Simulation summary

An In atom (bonded to 6 O at 2.11 to 2.28 Å) in InGaZnO4 quenched into the amorphous state at 270 K ps⁻¹ (defect-free, quenched sample 8) was studied in LAK on r²SCAN geometries (remark: such values missed their lab check, which had only other elements; a learned potential made the glass), where its quadrupole coupling C_Q of ¹¹⁵In equals -179 MHz.